Calculations on an O atom (bonded to 2 Ga and 1 Zn; 3.30 Å from the defect) at an O vacancy (charge +2; the missing O was bonded to 1 Ga and 2 Zn; nearest metals Ga at 2.0 Å, Ga at 3.0 Å, Zn at 3.0 Å, Zn at 3.0 Å and Ga at 3.1 Å) in amorphous InGaZnO4 (cooled at 270 K/ps) with LAK on r²SCAN geometries (remark: such values missed their lab check; a learned potential made the glass; includes a lasting rearrangement of the glass) yield a nuclear quadrupole coupling constant C_Q of ¹⁷O of 3.72 MHz.